Simulation summary

With LDA, we obtain for γ-MoC a near-Fermi-level density of states (DOS, window half-width ≈ 0.2 eV) of 0.208 states/eV per atom and an average Fermi velocity of 5.802 10⁵ m/s.
With SOGGA11, we obtain for VCo4Ga3 (P4/mmm) a near-Fermi-level density of states (DOS, window half-width ≈ 0.2 eV) of 0.891 states/eV per atom, an electron spin polarization in an energy window around EF of 51.36 % and a highest spin magnetic moment among all atomic sites of 0.676 μB.
Calculations on ScCr2Si2 (I4/mmm) with TASK (remark: not the ground state) yield a near-Fermi-level density of states (DOS, window half-width ≈ 0.2 eV) of 0.472 states/eV per atom and a highest spin magnetic moment among all atomic sites of 3.225 μB.
Calculations on Hf4Co2NiPt (Pm) (at 10 GPa) with r²SCAN yield a near-Fermi-level density of states (DOS, window half-width ≈ 0.2 eV) of 0.635 states/eV per atom.
Calculations on Y2Pd3ZnSi4 (P-4m2) (+1% biaxial strain in the (001) plane) with r²SCAN yield a near-Fermi-level density of states (DOS, window half-width ≈ 0.2 eV) of 0.276 states/eV per atom, a ΔE vs. the undeformed cell of 1.230 meV per atom and a mean in-plane normal stress in the tension-positive convention of 1.176 GPa.
Calculations on CdZn7 (Fm-3m) with LDA yield a near-Fermi-level density of states (DOS, window half-width ≈ 0.2 eV) of 0.319 states/eV per atom.
With r²SCAN, we obtain for Ru6CoAl (Pm-3) a near-Fermi-level density of states (DOS, window half-width ≈ 0.2 eV) of 1.148 states/eV per atom, an electron spin polarization in an energy window around EF of -0.77 % and a highest spin magnetic moment among all atomic sites of 1.997 μB.
With r2SCAN+SOC, we obtain for V5Ru3 (P4/mmm) (+0.75% biaxial strain in the (001) plane) a near-Fermi-level density of states (DOS, window half-width ≈ 0.2 eV) of 1.056 states/eV per atom, a ΔE vs. the undeformed cell of 2.018 meV per atom and a mean in-plane normal stress in the tension-positive convention of 3.342 GPa.
With r²SCAN, we obtain for AgCu2SnSe4 (I-42m) a near-Fermi-level density of states (DOS, window half-width ≈ 0.2 eV) of 0.574 states/eV per atom.
Calculations on Mn2InGe (P4/mmm) with LDA yield a near-Fermi-level density of states (DOS, window half-width ≈ 0.2 eV) of 0.627 states/eV per atom, an average Fermi velocity of 2.989 10⁵ m/s, an electron spin polarization in an energy window around EF of -18.45 % and a highest spin magnetic moment among all atomic sites of 1.806 μB.
Calculations on Sc3Pd2GaSn3 (P-6) with PBEsol+D3(BJ)-ATM yield a near-Fermi-level density of states (DOS, window half-width ≈ 0.2 eV) of 0.559 states/eV per atom.
Calculations on α-Fe2O3 (R-3c) (+1.12% shear strain between [11-20] and [0001]) with MS-B86bl yield a near-Fermi-level density of states (DOS, window half-width ≈ 0.2 eV) of 0.270 states/eV per atom, an electron spin polarization in an energy window around EF of -32.36 % and a highest spin magnetic moment among all atomic sites of 4.169 μB. When unstrained Fe2O3 (α, corundum, R-3c) is measured, the ordered moment is 5 μB (for Fe).
Calculations on Co2AlSi2 (P-3m1) with GGA-PBEsol yield a near-Fermi-level density of states (DOS, window half-width ≈ 0.2 eV) of 0.293 states/eV per atom, a Hill shear modulus of 106.7 GPa, a Young's modulus E in the Hill approximation of 270.3 GPa, a C11 of 332.5 GPa, a C12 of 99.88 GPa and a C13 of 113.8 GPa.
With HSE, we obtain for La3RhPd2Ga3 (P-62m) a near-Fermi-level density of states (DOS, window half-width ≈ 0.2 eV) of 0.444 states/eV per atom.
Calculations on IrCo3 (C2/m) with vdW-DF-C09 yield a near-Fermi-level density of states (DOS, window half-width ≈ 0.2 eV) of 1.582 states/eV per atom, an average Fermi velocity of 2.639 10⁵ m/s, an electron spin polarization in an energy window around EF of -7.50 % and a highest spin magnetic moment among all atomic sites of 1.368 μB.
With r²SCAN, we obtain for Sc4RuNi (I422) (at 4 GPa) a near-Fermi-level density of states (DOS, window half-width ≈ 0.2 eV) of 1.013 states/eV per atom, a Hill shear modulus of 24.16 GPa, a Young's modulus E in the Hill approximation of 67.49 GPa, a C11 of 157.2 GPa, a C12 of 110.4 GPa and a C13 of 64.17 GPa.
With GGA-PBEsol, we obtain for Ti2TaMo (P4/mmm) a near-Fermi-level density of states (DOS, window half-width ≈ 0.2 eV) of 1.652 states/eV per atom and an average Fermi velocity of 3.565 10⁵ m/s.
Calculations on LaZrPd6 (P4/mmm) (+1.5% uniaxial strain along [100], other dimensions held) with GGA-PBEsol yield a near-Fermi-level density of states (DOS, window half-width ≈ 0.2 eV) of 0.184 states/eV per atom, a ΔE vs. the undeformed cell of 2.776 meV per atom and a longitudinal stress in uniaxial tension (+) or compression (−) of 3.510 GPa.
With r²SCAN, we obtain for GaIn3N2Sb2 (Pm) (+2.4% uniaxial strain along [001], other dimensions held) (remark: doubtful: the average over energy may be far from the value at the Fermi level itself, and can even change the other way) a near-Fermi-level density of states (DOS, window half-width ≈ 0.2 eV) of 0.314 states/eV per atom.
With GGA-PBEsol, we obtain for Li3Ag2Cu (Amm2) (-2% biaxial strain in the (001) plane) a near-Fermi-level density of states (DOS, window half-width ≈ 0.2 eV) of 0.324 states/eV per atom, a ΔE vs. the undeformed cell of 3.484 meV per atom and a mean in-plane normal stress in the tension-positive convention of -1.915 GPa.
With vdW-DF-cx, we obtain for FeZnPb2O6 (R3) (+3% uniaxial strain along [0001]) a near-Fermi-level density of states (DOS, window half-width ≈ 0.2 eV) of 0.233 states/eV per atom, an electron spin polarization in an energy window around EF of -24.08 % and a highest spin magnetic moment among all atomic sites of 1.899 μB.
With MS2, we obtain for Pd3In (Fm-3m) (on the lattice of Pd3Al) a near-Fermi-level density of states (DOS, window half-width ≈ 0.2 eV) of 0.367 states/eV per atom and an average Fermi velocity of 7.295 10⁵ m/s.
Calculations on CoNiP (P4/nmm) (+3% biaxial strain in the (100) plane) with OFR2 (remark: doubtful: the average over energy may be far from the value at the Fermi level itself, and can even change the other way) yield a near-Fermi-level density of states (DOS, window half-width ≈ 0.2 eV) of 0.233 states/eV per atom.
With WC, we obtain for Sc2FeCo3 (R-3m) (+1.6% biaxial strain in the (0001) plane, other dimensions held) a near-Fermi-level density of states (DOS, window half-width ≈ 0.2 eV) of 1.108 states/eV per atom, an electron spin polarization in an energy window around EF of -24.02 % and a highest spin magnetic moment among all atomic sites of 2.032 μB.